PdPt₉ (space group P4/m, #83) was studied in DFT-r2SCAN, where its volume equals 15 Å³ per atom.

GeMo2N4 (space group Aea2) was studied in DFT-r2SCAN, where its energy of formation equals -0.3 eV per atom.

Within DFT-r2SCAN, Ca₃Y₂P₄ (space group Cmcm, #63) is found to have a volume of 25 Å³ per atom.

Within DFT-r2SCAN, Y₄Mn₃Al₅ (space group P6̄m2, #187) is found to have a density of 4.50 g/cm³, an energy above competing phases of 52 meV/atom, a cohesive energy of 4.07 eV/atom and a states at Fermi level of 0.71 per eV per atom.